* diamond-cubic Ge (Fd-3m), W_{Ge}, at the measured lattice, charge 0, spin 1, about Td symmetry, nucleus: Ge with 4 Ge at 2.45 Å, 4.03 Å from the atom with the most spin, mean of 12 alike: HSE06 (remark: the isotropic part lacks core polarization) isotropic ⁷³Ge hyperfine coupling a -7.35 MHz, axial ⁷³Ge hyperfine coupling b (A∥ = a + 2b) -0.38 MHz
* reaction Ru(EtCp)(dmpd)* → Ru(dmpd)* + (EtCp)* on Ru(0001) precovered with 7.5 NH per nm², 1.59 nm² cell, dmpd: 2,4-dimethylpentadienyl: RPBE//rev-vdW-DF2 (remark: the layer has a lower arrangement that the search missed; DFT didn't follow the whole path; the reactant is unbound in this method, so this means little) activation barrier from the adsorbed reactant 2.59 eV
* SiH3Cl* → SiH3* + Cl* on Ni/Si-terminated NiSi(111) with 8.6 preadsorbed CO per nm², surface cell area 1.16 nm²: harmonic transition-state theory on optB88-vdW//rev-vdW-DF2 (remark: the same calculation in rev-vdW-DF2 missed its lab check on clean surfaces' barriers; the surface itself rearranges; the layer rearranges into a higher form than its reference, and a lower one may exist; the barrier may be too high, as the path starts above the reactants' lowest state) log10 of the backward rate constant in s⁻¹ (300 °C, per site at unit coverages) -8.1
* a rearranged form of bare monoclinic ZrO2(001), after replacing 5.6 O per nm² by 2 F each, 1.07 nm² cell: r²SCAN+rVV10 number of broken back bonds in the cell 0
* CH2CCH_ads on rhodium (100): r²SCAN+rVV10//rev-vdW-DF2 (remark: the same calculation in rev-vdW-DF2 missed its lab check) formation energy (against CH4(g) and H2(g)) 2.26 eV
* the aqueous oxidation of the Ge-Ge bond of Ge(OGeH3)2(GeH3)-GeH3 (a cluster model of germanium under its native oxide) by peracetic acid, 3 further explicit waters, etchant at 1 mol/L, multistep oxidation: PBE0-D3(BJ)/SMD//B3LYP-D4 (remark: this method missed its lab check; the change with temperature is unreliable; ωB97M-V's barriers for Ge and SiGe are far above those from measured etch rates) log10 of the Eyring rate per bond in s⁻¹ (80 °C, 1 mol/L of etchant) -1.6
* electrically neutral 180° domain boundary in monolayer PbSnS2 (SnS type) whose upper half holds Sn and S and lower half Pb and S, supercell of 10 cells with a pair of walls, initialized on a top-metal row: PBEsol (remark: not checked against measurements; the walls overlap; the wall may be at a saddle, and functionals differ widely) wall energy (negative if stripes are preferred) 3.11 meV/Å, peak polar displacement between the walls as a share of the uniform layer's 0.73
* the aqueous oxidation of the Si-Si bond of SiH(SiH3)2-SiH3 (a cluster model of silicon) by H2O2, 6 further explicit waters, etchant at 1 mol/L, multistep oxidation: ωB97M-V/SMD//B3LYP-D4 (remark: this method missed its lab check) electronic energy of the reactant complex relative to the separated reactants -21.8 kJ/mol, electronic energy of the first transition state relative to the separated reactants (Si-O forms and 2 H transfers) 38.6 kJ/mol, electronic energy of the intermediate relative to the separated reactants (with the bond whole) 35.1 kJ/mol, electronic energy of the second transition state relative to the separated reactants (Si-O forms, Si-Si breaks, O-O breaks and H transfer) 71.4 kJ/mol, electronic energy of the product complex relative to the separated reactants -500.1 kJ/mol
* amorphous Ga-Zn oxide (Ga:Zn = 5:1), Zn atom (bonded to 5 O; 3.89 Å from the defect) at an O vacancy (charge +2; the missing O was bonded to 3 Ga; nearest metals Ga at 1.9 Å, Ga at 2.6 Å, Ga at 2.8 Å, Ga at 3.0 Å and Ga at 3.0 Å): r2SCAN (remark: not checked against measurements; a learned potential made the glass; includes a lasting rearrangement of the glass; without the cell's charged background, about 0.2 eV higher per unit of positive charge; with the core hole its sign may differ) initial-state Zn 1s binding-energy shift (relative to its element's mean in the defect-free film) 0.49 eV, initial-state Zn 1s binding-energy shift (relative to the same atom without the defect) 0.50 eV
* aqueous cleavage of the Ga-O bond of Ga(OH)2(H2O)-OSn(OH)3 (a cluster model of an oxide of In, Ga, Zn or Sn, such as IGZO or ITO) by H2O2 (keeping its O-O bond), pathway with the entering group first bound to the metal, at 1 M etchant with 3 more explicit waters: ωB97M-V/C-PCM//B3LYP-D4 (remark: this method missed its lab check; includes the metal's uptake of water; the metal may hold too few waters; forms with a further bridge, which can be much lower, were left out) Gibbs energy of the reactant complex relative to the separated reactants (25 °C) -77.9 kJ/mol, Gibbs energy of the first transition state relative to the separated reactants (Ga-O forms and H transfer, 25 °C) -54.5 kJ/mol, Gibbs energy of the second transition state relative to the separated reactants (Ga-O breaks, 25 °C) -23.9 kJ/mol, Gibbs energy of the product complex relative to the separated reactants (25 °C) -48.5 kJ/mol
* oxygen interstitial close to the amorphous HfO2/amorphous InGaZn4O7 interface, distance 1.6 Å into a-HfO2 from interface 2, bonding: 1 O (q = +2), 1 Hf + 1 In + 2 Zn (q = -2): r2SCAN (remark: one site in one model; a metastable level in HSE06; the glass itself may hold the carrier; its depth differs with its charge; the same calculation in HSE06 missed its lab check) transition level above valence band of amorphous InGaZn4O7 (+1/0) 1.02 eV
* GaN (P63mc), recoiling Ga atom, wurtzite structure, bonded to 4 N, 192-atom cell at 0 K, kicked along [-0.7 1 -0.3 0.12], 50° from pointing at a bonded neighbour, on a line that passes 0.8 Å from the Ga atom 3.1 Å ahead: r²SCAN molecular dynamics farthest excursion of the struck atom (after a recoil of 32.6 eV) 3.26 Å, farthest excursion of the struck atom (after a recoil of 35.7 eV) 4.21 Å
* In-Ga-Zn oxide (amorphous, 2:3:1 metal atomic ratio), O atom (bonded to 2 In and 1 Ga; 3.10 Å from the defect) at interstitial H (charge +1; as a hydroxyl; nearest metals Ga at 2.4 Å, Ga at 2.5 Å, Ga at 2.9 Å, Ga at 2.9 Å and In at 3.4 Å): r2SCAN (remark: such values missed their lab check; a learned potential made the glass) quadrupole coupling C_Q of ¹⁷O 4.47 MHz, field-gradient asymmetry η 0.63
* amorphous SiO2 with 4.1 OH/nm², band of the O-H stretch of hydrogen-bonded OH bonded to Si (one mode per cell) at the reacting site before the step O-H* + O-Hf(OMe)3* → (O)2Hf(OMe)2* + MeOH (earlier: Hf(OMe)4 monomer binds at O-H and loses OMe as MeOH), cell area 1.5 nm²: r²SCAN+rVV10 (remark: one small patch, and a learned potential made the glass) mean length of the stretching bonds 0.987 Å, Cartesian force constant between the bond's two atoms (along the bond) 37.5 eV/Å², hydrogen-bond length from H to O 1.67 Å
* amorphous In-Ga-Zn oxide (In:Ga:Zn = 2:1:3), O atom (neighbours Zn at 1.94 Å (which has 4 O), In at 2.14 Å (5 O), In at 2.18 Å (6 O), In at 2.32 Å (4 O); 3.45 Å from the defect) at an O vacancy holding one H (charge -1; as H on metal; the missing O was bonded to 2 In and 2 Zn; nearest metals Zn at 1.5 Å, In at 1.7 Å, Zn at 2.1 Å, In at 2.5 Å and In at 3.5 Å): LAK on r²SCAN geometries (remark: such values missed their lab check; a learned potential made the glass; it may ionize in a larger cell; metals trap two of the electrons, and in HSE06 such forms are almost never as stable as charge +1; the sign means little, as η is near 1) quadrupole coupling C_Q of ¹⁷O -1.41 MHz, field-gradient asymmetry η 0.96
* the aqueous equilibrium [Y(C2H6O7P2)(H2O)6]⁺ ⇌ [Y(C2H5O7P2)(H2O)6] + H⁺, ligand, in any protonation state: 1-hydroxyethane-1,1-diphosphonate: ωB97M-V/SMD//B3LYP-D4 with 12 explicit outer waters (remark: this method missed its lab check; the method's mean absolute error on like measurements is 1.6 log units) pKa at 25 °C 3.5, standard Gibbs energy of reaction at 25 °C 20.0 kJ/mol